DFT results

amorphous InGaZnO4 of low density (5.24 g/cm³), O atom (bonded to 2 In and 2 Zn; 3.60 Å from the defect) at an O vacancy holding two H (charge 0; as two H on metals; the missing O was bonded to 2 Ga and 1 Zn; nearest metals Zn at 1.7 Å, Ga at 2.0 Å, Ga at 2.7 Å, Zn at 2.8 Å and Zn at 3.5 Å) by LAK on r2SCAN geometries (remark: such values missed their lab check; a learned potential made the glass; includes a lasting rearrangement of the glass; the sign means little, as η is near 1) => ¹⁷O C_Q -2.16 MHz